First-principles data

Within GAM, TiRe₃S₄Se₄ (space group P3m1) is found to have an electronic density of states near the Fermi level (within about 0.4 eV) of 0.779 states/eV per atom.

Bi₃RuMn₂O₉ (space group C2/m) was studied in BEEF-vdW, where its electronic density of states near the Fermi level (within about 0.4 eV) equals 0.323 states/eV per atom, its electron spin polarization in an energy window around EF equals -1.67 % and its maximum atom-resolved spin moment equals 3.641 μB.

Within SOGGA11, Zr4NiPd3P4 (space group Fmm2) is found to have an electronic density of states near the Fermi level (within about 0.4 eV) of 0.542 states/eV per atom.

Ta₆CrOsRu₄ (space group Immm) (keeping the V₆CrOsRu₄ lattice) was studied in r2SCAN, where its electronic density of states near the Fermi level (within about 0.4 eV) equals 0.650 states/eV per atom.

PtRhNiAl3 (space group Cmmm) was studied in PBEsol, where its electronic density of states near the Fermi level (within about 0.4 eV) equals 0.404 states/eV per atom and its energy relative to the I4/mmm ordering equals 5.164 meV per atom.

Within PBEsol, Pd6NiAu (space group P4/mmm) (spins ferromagnetic) is found to have an electronic density of states near the Fermi level (within about 0.4 eV) of 1.462 states/eV per atom, an electron spin polarization in an energy window around EF of -25.42 % and a maximum atom-resolved spin moment of 0.810 μB.

Hf₂IrPtCu₂Al₂ (space group Fmm2) was studied in MS0, where its electronic density of states near the Fermi level (within about 0.4 eV) equals 0.445 states/eV per atom.

Sc6As4TeS (space group C2/m) (-1% uniaxial strain along [001]) was studied in r2SCAN, where its electronic density of states near the Fermi level (within about 0.4 eV) equals 0.344 states/eV per atom, its E_strain equals 0.921 meV per atom and its axial stress under uniaxial loading (tensile positive) equals -1.402 GPa.

Within HSE06, Pt10NiPd (space group Cm) is found to have an electronic density of states near the Fermi level (within about 0.4 eV) of 0.729 states/eV per atom, an electron spin polarization in an energy window around EF of -25.01 % and a maximum atom-resolved spin moment of 1.523 μB.

WCoPt₂ (space group I4/mmm) (AFM, alternating (110) planes) was studied in SOGGA11 (remark: doubtful: the average over energy may be far from the value at the Fermi level itself, and can even change the other way), where its electronic density of states near the Fermi level (within about 0.4 eV) equals 1.081 states/eV per atom.

Zn4Ag4Bi3Sb (space group I4mm) was studied in optB86b-vdW, where its electronic density of states near the Fermi level (within about 0.4 eV) equals 0.359 states/eV per atom.

Within r²SCAN+D3(BJ), C₂H₄Sb₄ (space group P2₁/c) is found to have an electronic density of states near the Fermi level (within about 0.4 eV) of 0.138 states/eV per atom.

Ge3Si2C (space group P3m1) (at 2 GPa) was studied in GFN1-xTB (tight binding), where its electronic density of states near the Fermi level (within about 0.4 eV) equals 0.194 states/eV per atom.

Within PBEsol, Mn₅PdCo₆ (space group Cmmm) is found to have an electronic density of states near the Fermi level (within about 0.4 eV) of 1.140 states/eV per atom, an electron spin polarization in an energy window around EF of 29.19 % and a maximum atom-resolved spin moment of 2.952 μB.

AmAs (space group R3̄m) was studied in PBEsol (remark: not the ground state; doubtful), where its electronic density of states near the Fermi level (within about 0.4 eV) equals 2.107 states/eV per atom.

Within rev-vdW-DF2, In6PBi2Sb3 (space group Cm) (+1% uniaxial strain along [001]) is found to have an electronic density of states near the Fermi level (within about 0.4 eV) of 0.111 states/eV per atom.

Within rev-vdW-DF2, VMo₂TaO₈ (space group P3m1) is found to have an electronic density of states near the Fermi level (within about 0.4 eV) of 0.270 states/eV per atom, an electron spin polarization in an energy window around EF of -21.59 % and a maximum atom-resolved spin moment of 0.499 μB.

Within r2SCAN, PuTl₃ (space group Pm3̄m) (+3% equibiaxial strain in (111)) is found to have an electronic density of states near the Fermi level (within about 0.4 eV) of 1.241 states/eV per atom and a maximum atom-resolved spin moment of 5.553 μB.

Within PBEsol, TaMoCN (space group P3m1) (P3m1 site ordering, fraction of unlike pairs = 12%) is found to have an electronic density of states near the Fermi level (within about 0.4 eV) of 0.320 states/eV per atom.

Ba₂CoB₂O₆ (space group R3̄m) was studied in optB88-vdW (remark: doubtful: the average over energy may be far from the value at the Fermi level itself, and can even change the other way), where its electronic density of states near the Fermi level (within about 0.4 eV) equals 0.339 states/eV per atom.

Y₃Co₇Cu₂ (space group R3̄m) (keeping the Y₃Co₇Pt₂ lattice) was studied in r²SCAN+rVV10, where its electronic density of states near the Fermi level (within about 0.4 eV) equals 0.762 states/eV per atom, its electron spin polarization in an energy window around EF equals -47.08 % and its maximum atom-resolved spin moment equals 1.699 μB.

Within WC, CaGaGe (space group P6₃/mmc) is found to have an electronic density of states near the Fermi level (within about 0.4 eV) of 0.223 states/eV per atom.

UTcC₂ (space group Pnma) ([001], [100] shear strain component = +1.5%) was studied in r2SCAN, where its electronic density of states near the Fermi level (within about 0.4 eV) equals 1.198 states/eV per atom, its E_strain equals 0.927 meV per atom and its shear component of the stress tensor equals 1.705 GPa.

Within WC, SrCa2Pt9 (space group R-3m) (on the lattice of SrCa2Ni9) is found to have an electronic density of states near the Fermi level (within about 0.4 eV) of 0.427 states/eV per atom.